Calculated properties

formula; symmetry; functional; result
hexagonal Ta3YN4; P6_3/mmc; r2SCAN; "density 12.57 g/cm³; energy above competing phases 78 meV/atom; cohesive energy 7.32 eV/atom; states at Fermi level 0.02 per eV per atom"
rhombohedral Mn2VSb3; R-3c; r2SCAN; "largest atomic moment 3.91 μB; magnetisation 0.88 T; size of the spin polarisation at Fermi level 50 %; lead of parallel spins over the best other order 22 meV per magnetic atom"